{"compound": "fluorinated (0001)-oriented alpha-phase Al2O3, fluorine areal density 10.2×10¹⁴ cm⁻²", "system": "reaction Al* + F* + H(Me2amd)(g) → Al(Me2amd)* + HF(g) (Me2amd = N,N'-dimethylacetamidinate) at a top Al atom (originally bonded to 3 F and 3 O), reconstructed surface, 1.37 nm² cell", "method": "HSE06-D3(BJ)//r2SCAN+rVV10", "remark": "not checked against measurements; the starting site has a lower form; the surface has many rebuilt forms, and lower ones may exist", "ligand-uptake reaction energy [eV]": -1.31}
{"compound": "β-ZrF4 (100) surface", "system": "reaction Zr(NMe2)* + F* + Ga(NMe2)3(g) → Zr(NMe2)2* + GaF(NMe2)2(g) at a top Zr atom (originally bonded to 6 F), lateral cell area of 1.54 nm²", "method": "HSE06-D3(BJ)//r2SCAN+rVV10", "remark": "not checked against measurements; a state may be metastable", "ligand-uptake reaction energy [eV]": 0.40}